r2SCAN predicts that Ti3TaMn2 [P4/mmm] has an absorption cross section per particle volume (C_abs/V) for a small sphere immersed in water, 400 to 700 nm of 11 μm²/μm³ and an absorption cross section per particle volume (C_abs/V) for a small sphere immersed in water, 700 to 1350 nm of 5.1 μm²/μm³.